Computed values

We ran rev-vdW-DF2 on the band of the bend of SiH bonded to three Si (2 modes per cell) at the reacting site after the step Si2H6(g) → Si2H5* + H* (at neighbouring atoms of two dimers in one row (bare Si and bare Ge)) on bare silicon (001) surface with a 2×1 reconstruction (2.4 nm² cell) (remark: the product may have lower forms) and found that its intensity-weighted ⟨ν̃_harm⟩ is 598 cm⁻¹.

When the band of the antisymmetric C-H stretch of CH3 bonded to N (the lower in wavenumber of 2 such; 2 modes per cell) at the reacting site after the step O-H* + SiMe2(NMe2)2 → O-SiMe2(NMe2)* + HNMe2 on α-cristobalite SiO2(101) surface with 4.9 single silanol groups per nm² (1.6 nm² cell) is calculated with r2SCAN+rVV10 (remark: such values missed their lab check in r2SCAN+rVV10; the product may have lower forms), the intensity-weighted ⟨ν̃_harm⟩ is 3042 cm⁻¹, the 0→1 transition wavenumber (Morse oscillator estimate) is 2916 cm⁻¹ and the vibrational wavenumber in the harmonic approximation with hydrogen exchanged for deuterium is 2252 cm⁻¹.